{"formula": "amorphous InGaZnO4 quenched at 270 K/ps", "case": "Ga atom (bonded to 4 O; 3.88 Å from the defect) at an O vacancy holding one H (charge +1; as H on metal; the missing O was bonded to 1 Ga and 3 Zn; nearest metals Ga at 1.8 Å, Zn at 2.1 Å, Zn at 2.3 Å, Zn at 2.8 Å and Zn at 2.9 Å)", "xc": "HSE06 on r²SCAN geometries", "remark": "such values missed their lab check; a learned potential made the glass; the sign means little, as η is near 1", "NQCC C_Q for Ga-71 [MHz]": 10.6}
{"formula": "amorphous form of Ga2O3", "case": "Ga atom (bonded to 5 O at 1.89 to 2.00 Å), defect-free, quenched sample 1", "xc": "r²SCAN with semicore states", "remark": "such values missed their lab check; a learned potential made the glass", "NQCC C_Q for Ga-71 [MHz]": 20.3}